DFT results

Al2Ti5N3 (R-3m) was studied in r2SCAN meta-GGA, where its shear modulus G equals 132 GPa, its tensile modulus equals 319 GPa, its Poisson coefficient equals 0.21, its density equals 4.51 g/cc, its bulk modulus equals 182 GPa and its AU equals 0.05.